When a vacant N site complexed with Zn substituting for Al in 2H-AlN (charge -1, spin 1/2, about Cs symmetry, nucleus: Al with 3 N at 1.88 to 1.91 Å, with the most spin) is calculated with r2SCAN on HSE06 geometries (remark: the sign means little, as η is near 1), the quadrupole coupling constant CQ(²⁷Al) is 5.43 MHz.

When a Cl atom (in Cl4Nb; bonded to Nb, and to Al of the surface; one of 2 alike) of reacted NbCl5 (split into Cl4Nb (on Al and O) and Cl (on Al)) on clean α-Al2O3(0001) surface (adsorbed at a surface density of 0.73 × 10¹⁴ per cm²) is calculated with PBEsol ΔSCF on r2SCAN+rVV10 geometries (remark: not checked against measurements; other products may be lower), the ΔBE Cl 2p3/2 vs. gaseous NbCl5 reference averaged over 5 Cl atoms bonded to Nb is -1.34 eV.

We ran DFT (r2SCAN) on the recoil ejection of SiH from the surface of H-terminated 4H-SiC(0001) with one H bonded to every topmost Si (kick 50° from the outward normal at a random open azimuth to the group SiH as a whole, which has 3 Si-C bonds to the surface and whose Si lies 1.49 Å below the highest atom, 0.98 nm² cell at 0 K) (remark: Bader's method divides the host's own bonds unreliably) and found that its q(Si) of the kicked atom (Bader partitioning, before recoil) is 2.69 e and its average net atomic charge (Bader) per C atom bonded to it before the recoil is applied is -2.73 e.

When the ligand transfer F* + Zn(CH3)2 → CH3* + ZnF(CH3), which hands CH3 to a top Al atom (originally bonded to 4 F and 2 O) on amorphous-state AlOF (simulation cell with a 1.39 nm² cross-section parallel to the surface) is calculated with r2SCAN+rVV10 (remark: not checked against measurements; one site of one small amorphous model; the starting site has a lower form), the energy of adsorption before the reaction step (negative if bound) is -0.78 eV, the E_rxn, isolated reactants to isolated products is 1.18 eV, the ΔE_rxn (separated reactants → adsorbed products, before desorption) is -0.60 eV and the E_des of the gaseous product is 1.78 eV.

When conversion of the ring species cyclo[CH2CH2CH2CHCH]* to cyclo[CH2CH2CHCHCH]* with release of H* onto Pt(111) is calculated with r2SCAN+rVV10//rev-vdW-DF2 (remark: not checked against measurements), the reaction energy E_rxn, non-interacting separate adsorbates is -0.31 eV.

When a single Rh adatom at a B step (with a triangular microfacet) of Ir(111) is calculated with RPBE, the energy change for attachment to the step from the lower terrace, relative to the terrace site is -0.815 eV.

When O_i near the SiO2/Si(001) interface, biaxially stretched by 1.5% (5.1 Å into amorphous SiO2 from interface 2, bonded to 1 O + 1 Si at charge 0 and to 2 Si at charge -2) is calculated with hybrid DFT (HSE06) (remark: one site in one model), the net spin moment of the cell at charge 0 is 0.00 Bohr magnetons, the closest-neighbor bond length of the O atom, to another O, charge state 0 is 1.445 Å and the q_IAO(O), charge state 0 is -0.49 e.

When an extra W atom in OSG (SiCOH) in which one quarter of the bridges are CH2 (charge state +3, ground-state site in each structural model, averaged over models) is calculated with DFT (r2SCAN) (remark: the glass is a bond-switching model), the Bader charge on the W atom is 1.94 e and the total spin magnetic moment is 3 Bohr magnetons.

We ran r2SCAN-D4//ωB97X-D3(BJ) on the conversion of gaseous Nb((CH3)3CN)(N(CH3)2)3 and CH3OH into gaseous Nb((CH3)3CNH)(N(CH3)2)3(CH3O) via addition (remark: not checked against measurements) and found that its ΔH_rxn at 298 K is -86.2 kJ/mol.

We ran r2SCAN+rVV10 on an O atom (bonded to H and C, and to 2 Ta of the surface) of intact adsorbed hexafluoroacetylacetone (enol) on bare Ta(110) slab (adsorbed at a surface density of 0.81 × 10¹⁴ per cm²) and found that its bonded O–H distance is 0.98 Å, its bonded O–C distance is 1.47 Å, its minimum O–Ta bond distance to the substrate is 2.30 Å, its longest O–Ta bond length to the surface is 2.44 Å and its Δz above the uppermost heavy atom of the adsorbate-free surface is 1.9 Å.

We ran DFT (PBEsol) on the band of the scissor of AsH2 bonded to Si (one mode per cell) at the reacting site after the step AsH3(g) → AsH2* + H* (at an adatom and the nearest rest atom (bare Si and bare Si)) on clean Si(111) 2×2 adatom reconstruction (cell covering 1.5 square nanometres) (remark: not checked against measurements; the product may have lower forms) and found that its IR intensity per cell from the dynamic dipole normal to the surface is 1.6 km/mol.

We ran r2SCAN+rVV10 on a bilayer of α-In2Se3-type In2Te3 (fourfold side down) on α-In2Se3-type In2Te3 (fourfold side up) in AcBbA CbBaC stacking (stacking sequence read from the bottom up, capital letters denote anions) (remark: not checked against measurements) and found that its computed electronic band gap is 0.79 eV.